Simulation summary

1. 4H-carborundum, vanadium dopant on a Si site neighboring a C vacancy, hh configuration (C at an h site, Si at an h site), magnetic moment 2 μB in charge state +1 and 1 μB in charge state 0: r²SCAN (remark: the spin is unsure; such barriers missed their lab check, and real ones can be far lower) Marcus barrier for electron capture in charge state +1 0.64 eV, classical hole capture barrier at charge 0 from the configuration coordinate diagram 0.21 eV, Marcus barrier for valence-band hole capture by the 0 charge state 0.19 eV
2. rock-salt magnesium monoxide, Pt dopant on a Mg site, N↑ − N↓ equivalent to 2 μB at q = 0 and 1 μB at q = -1: HISS (remark: such barriers missed their lab check, and real ones can be far lower) Marcus barrier for electron capture in charge state 0 0.07 eV, Marcus barrier for valence-band hole capture by the -1 charge state 2.49 eV